Calculated properties

Compound  Case  Method  Remark  Result
3-atom Sn cluster on TiN(111) terminated by a complete NH layer at the positions of the next N layer  lowest-energy structure lying parallel to the surface  r2SCAN+rVV10  an idealized termination  minimum intra-cluster Sn-Sn bond length 2.79 Å; shortest adsorbate–H(surface) distance 2.84 Å; cluster charge by Bader (QTAIM) partitioning -0.35 e; total Hirshfeld spin moment of the cluster 1.0 Bohr magnetons; binding energy of the cluster to the surface, relative to the free cluster in the same frozen geometry (positive if bound) 1.13 eV
Sn_5 cluster adsorbed on Ru(0001)  lowest-energy structure lying parallel to the surface  r2SCAN+rVV10  -  minimum intra-cluster Sn-Sn bond length 3.06 Å; shortest adsorbate–Ru(surface) distance 2.66 Å; cluster charge by Bader (QTAIM) partitioning 1.37 e; total Hirshfeld spin moment of the cluster 0.0 Bohr magnetons; binding energy of the cluster to the surface, relative to the free cluster in the same frozen geometry (positive if bound) 15.72 eV
Sn cluster of 5 atoms on the hydroxylated α-Al2O3(0001) surface, with 15.3 bridging OH per nm²  most favorable stacked or standing-up configuration  r2SCAN+rVV10  -  minimum intra-cluster Sn-Sn bond length 2.80 Å; shortest adsorbate–O(surface) distance 2.23 Å; cluster charge by Bader (QTAIM) partitioning -0.01 e; total Hirshfeld spin moment of the cluster 0.0 Bohr magnetons; binding energy of the cluster to the surface, relative to the free cluster in the same frozen geometry (positive if bound) 1.32 eV
Sn_2 cluster on Si(111):H with each top-layer Si atom bonded to one H  lowest-energy structure lying parallel to the surface  r2SCAN+rVV10  -  minimum intra-cluster Sn-Sn bond length 2.81 Å; shortest adsorbate–H(surface) distance 1.98 Å; total Hirshfeld spin moment of the cluster 0.0 Bohr magnetons; binding energy of the cluster to the surface, relative to the free cluster in the same frozen geometry (positive if bound) 0.62 eV